When trigonal K2Pt(SH)6 in P-3, No. 147 is calculated with hybrid DFT (HSE06), the theoretical electronic band gap is 3.06 eV.
We ran DFT (r2SCAN) on GaVS2 in P-6m2 and found that its theoretical electronic band gap is 0.00 eV.
We ran DFT (r2SCAN) on tetragonal ordered ZrCuSn0.5Si0.5As in P-4m2, No. 115 and found that its theoretical electronic band gap is 0.00 eV.
We ran hybrid DFT (HSE06) on triclinic C14H16N2O6Zn in P-1, No. 2 and found that its theoretical electronic band gap is 4.34 eV.
When RhCu3 in Cmmm is calculated with DFT (r2SCAN), the theoretical electronic band gap is 0.00 eV.
When HgCdSeS in R3m is calculated with hybrid DFT (HSE06), the theoretical electronic band gap is 0.69 eV.
When orthorhombic Ca5CuAu2 in Pbam, No. 55 is calculated with DFT (r2SCAN), the theoretical electronic band gap is 0.00 eV.
We ran hybrid DFT (HSE06) on triclinic La2GeO4(CO3) in P-1, No. 2 and found that its theoretical electronic band gap is 6.18 eV.
We ran DFT (r2SCAN) on cubic ordered Sr0.5Ca0.5Au3 in Pm-3, No. 200 and found that its theoretical electronic band gap is 0.00 eV.
We ran hybrid DFT (HSE06) on rhombohedral BaZr(BO3)2 (barium zirconium borate) in R-3c, No. 167 and found that its theoretical electronic band gap is 6.04 eV.
When orthorhombic C6H9NO4 in P212121, No. 19 is calculated with hybrid DFT (HSE06), the theoretical electronic band gap is 6.10 eV.
When rhombohedral VSeS in R-3m, No. 166 is calculated with hybrid DFT (HSE06), the theoretical electronic band gap is 0.00 eV.
We ran hybrid DFT (HSE06) on Mn3Se2S4 in P3m1 and found that its theoretical electronic band gap is 0.00 eV.
We ran DFT (r2SCAN) on orthorhombic YZr2Sn in Cmcm, No. 63 and found that its theoretical electronic band gap is 0.00 eV.
When tetragonal ordered CuTe0.5S0.5 in P-4m2, No. 115 is calculated with DFT (r2SCAN), the theoretical electronic band gap is 0.00 eV.
We ran hybrid DFT (HSE06) on trigonal Ba3Y2UO9 in P-3m1, No. 164 and found that its theoretical electronic band gap is 3.65 eV.
We ran hybrid DFT (HSE06) on orthorhombic KY(TeO3)2 in Pnma, No. 62 and found that its theoretical electronic band gap is 4.23 eV.
When triclinic C24H30Ho2O18P6 in P-1, No. 2 is calculated with hybrid DFT (HSE06) (remark: 4f levels left out), the theoretical electronic band gap is 4.91 eV.
When orthorhombic CeGdSe4S2 in Amm2, No. 38 is calculated with r2SCAN+rVV10, the theoretical electronic band gap is 0.00 eV.
When cubic K2NaFeF6 in Fm-3m, No. 225 is calculated with hybrid DFT (HSE06), the theoretical electronic band gap is 5.30 eV.
We ran hybrid DFT (HSE06) on tetragonal gadolinium molybdate and found that its theoretical electronic band gap is 5.09 eV.
When monoclinic BeAs2 in C2/c, No. 15 is calculated with GW (G₀W₀@r2SCAN), the theoretical electronic band gap is 1.21 eV.
When tetragonal Zr2PdBe2 in P4/mbm, No. 127 is calculated with DFT (r2SCAN), the theoretical electronic band gap is 0.00 eV.
When monoclinic RbAgZrSeS2 in P21/m, No. 11 is calculated with hybrid DFT (HSE06), the theoretical electronic band gap is 1.09 eV.